Simulation summary

PBEsol gives IrTiSi2 (Pmc21) a density of states within about 0.4 eV of the Fermi level of 0.558 states/eV per atom.
MACE-MPA-0 (machine-learned potential) gives Mg at the Sc position in InAlGaScO6 (R3) (1 in every 4 substituted) a substitution energy of 3.30 eV.
PBEsol gives ZnCuNi2 (Fm-3m) (remark: doubtful) a density of states within about 0.2 eV of the Fermi level of 0.281 states/eV per atom.
r2SCAN gives a (0001)-oriented film of Al (ca. 7 Å thick) a density of states within about 0.2 eV of the Fermi level of 0.328 states/eV per atom.
SevenNet-l3i5 (machine-learned potential) gives Zn3MgGe4O12 (C2) a formation energy of -1.70 eV/atom.
PBE gives a neutral vacancy on the Ti sublattice in TiBaO3 (Pm) (30-atom host supercell) a mean outward shift of the defect site's first shell of neighbours of 0.234 Å and a largest shift of a host atom of 0.444 Å.
r2SCAN gives Ga at the Ge position (site 2 of 5) in WGeSi (Cm) (1 in every 15 substituted) a lattice constant a of 7.997 Å, a lattice constant b of 4.620 Å, a lattice constant c of 12.22 Å, a mean distance from the doped site to its 10 nearest neighbours of 2.676 Å and a change in volume per atom of -0.044 %.
PBE gives ScSbO4 (Cmmm) a lattice constant a of 6.667 Å, a lattice constant b of 6.975 Å and a lattice constant c of 3.166 Å.
GLLB-SC predicts that Zn3MgSi4N8 (P1) has an electron effective mass of 0.34 m_e.
PBEsol gives a (11-20) slab of CuPt-ordered In2PAs (8.5 Å thin film) a mean distance to the nearest neighbour of 2.550 Å, a distance between the film's outermost nuclei of 7.080 Å and a shortest distance between two atoms of 2.520 Å.
LDA predicts that the (100) surface of MoRuGe2 (P21) (14.7 Å film) has a density of states within about 0.2 eV of the Fermi level of 0.742 states/eV per atom.
PBEsol predicts that Pb3C2Sn (C2221) has a formation energy of 1.25 eV/atom.
PBE predicts that WSiC2 (P3m1) has a formation energy of 0.28 eV/atom.
PBE gives Si3Ge (P3m1) a formation energy of 0.03 eV/atom.
LDA predicts that a (0001) slab of β-Ge3N4 (P63/m) (6.2 Å thin film) has an ionization potential of 6.53 eV.
LAK predicts that a (111) slab of SnF2 (Fm-3m) (6.7 Å thin film) has an electron affinity of 1.58 eV.
WC predicts that the (010) surface of C54 TiGe2 (Fddd) (10.8 Å film) has a work function of 4.60 eV.
r2SCAN predicts that CdZnMg5Se7 (Imm2) has a density of 4.907 g/cm³, a mean distance to the nearest neighbour of 2.712 Å, a lattice constant a of 3.870 Å, a lattice constant b of 5.490 Å, a lattice constant c of 27.14 Å and a mean distance from Zn to its 6 nearest neighbours of 2.694 Å.
AM05 predicts that In at the Sn position in SnSrS3 (Pnma) (12.5% In substitution) (remark: doubtful) has a net spin moment of the cell of 0.150 μB and a largest spin moment on one atom of 0.042 μB.
PBEsol gives a neutral vacancy on the S sublattice (site 1 of 2) in a sheet of W4S3O5 (36-atom host supercell) a calculated widest gap near the Fermi level of 0.856 eV and a calculated gap between filled and empty levels of 0.856 eV.
PBE gives a 2D sheet of Mo2W2Se6TeS a formation energy of -0.60 eV/atom.
PET-OMat-S+D3(BJ) (machine-learned potential) predicts that the (110) surface of HfZrO4 (I41/a) (3.6 Å film) has a surface energy of 1.19 J/m2.
r2SCAN predicts that a (001) slab of NbNiO4 (P2/c) (9.9 Å thin film) has a largest spin moment on one atom of 0.855 μB.
LDA gives neutral antisite Al on the Ga sublattice in AlGaPSb (Cm) (biaxially strained by -1.5% in the (10-10) plane (ordered-cell indices), supercell of 36 atoms, chemical potentials of the pure elements) (remark: doubtful: it includes the strain energy of another functional's geometry) a formation energy of -0.06 eV.